Simulation summary

At the transition-state theory on r2SCAN+rVV10 level, the reaction [C6H17N2Si]* + Ru(acac)3 → acac* + [C6H17N2Si]Ru(acac)2* (Ru(acac)3 = tris(acetylacetonato)ruthenium) at a full inhibitor layer of bis(dimethylamino)dimethylsilane (bound by SiMe2(NMe2)2 → SiC6H17N2* + ½ H2; 1.9 per nm²) on clean Ru(0001) surface (in-plane cell area 1.57 nm², pressure of the gas 10 Pa) (remark: not checked against measurements; from a constrained structure, not a true saddle; with estimated vibrations) shows a lg(A/s⁻¹) for the forward reaction of the adsorbed reactant, T = 250 °C of 8.6 and a common logarithm of the forward reaction rate coefficient (per second, from the adsorbed state) at 250 °C of -20.5.